DFT results

a single Au adatom on Cu(111) under 3% of biaxial tension
functional: r2SCAN+rVV10
remark: this method missed its lab check on metal adatoms
Eb of the adatom relative to the free atom (negative = bound): -3.492 eV

single Ag adatom on Rh(111) with both in-plane lattice constants reduced by 1.5%
functional: r2SCAN+rVV10
remark: this method missed its lab check on metal adatoms; the slab's magnetism may be an artefact
Eb of the adatom relative to the free atom (negative = bound): -2.854 eV

Cr adatom on Pt(111)
functional: PBEsol
remark: the same calculation in r2SCAN+rVV10 missed its lab check on metal adatoms
Eb of the adatom relative to the free atom (negative = bound): -3.829 eV

Zr adatom on W(100)
functional: RPBE
remark: the same calculation in r2SCAN+rVV10 missed its lab check on metal adatoms
Eb of the adatom relative to the free atom (negative = bound): -6.387 eV

lone chromium adatom on monolayer MoTe₂
functional: r2SCAN+rVV10
remark: this method missed its lab check on metal adatoms; the program warned about an electronic state
Eb of the adatom relative to the free atom (negative = bound): -1.127 eV

a single Ga adatom on Si(111), with one F on each top Si atom
functional: HSE06+D3(BJ)//r2SCAN+rVV10
remark: the same calculation in r2SCAN+rVV10 missed its lab check on metal adatoms; D3's coefficients switch near this geometry; the program warned about an electronic state; an idealized termination
Eb of the adatom relative to the free atom (negative = bound): -1.584 eV

single Ga atom adsorbed on the distorted bare (100) surface of cubic TaN
functional: RPBE
remark: the same calculation in r2SCAN+rVV10 missed its lab check on metal adatoms; a soft, vacancy-free slab, unlike the real crystal
Eb of the adatom relative to the free atom (negative = bound): -1.993 eV

a single Au adatom on Ir(111) under 3% of biaxial tension
functional: PBEsol
remark: the same calculation in r2SCAN+rVV10 missed its lab check on metal adatoms
Eb of the adatom relative to the free atom (negative = bound): -3.499 eV

single W adatom on Ta(110) with Sb in a quarter of its top layer
functional: RPBE
remark: the same calculation in r2SCAN+rVV10 missed its lab check on metal adatoms; the adatom is metastable, as it's lower once it enters or rearranges the surface; the adatom is partly embedded, or the surface buckles under it; the added element's arrangement is assumed
Eb of the adatom relative to the free atom (negative = bound): -5.517 eV

Ge adatom on Mo(211)
functional: PBEsol
remark: not checked against measurements
Eb of the adatom relative to the free atom (negative = bound): -5.890 eV

a single Co adatom on bare WC(0001), ending in W
functional: RPBE
remark: the same calculation in r2SCAN+rVV10 missed its lab check on metal adatoms
Eb of the adatom relative to the free atom (negative = bound): -3.966 eV

lone Co adatom on two epitaxial Pt monolayers strained to the in-plane lattice of the underlying Ru(0001)
functional: RPBE
remark: the same calculation in r2SCAN+rVV10 missed its lab check on metal adatoms; the adatom is metastable, as it's lower once it enters or rearranges the surface; the added element's arrangement is assumed
Eb of the adatom relative to the free atom (negative = bound): -3.303 eV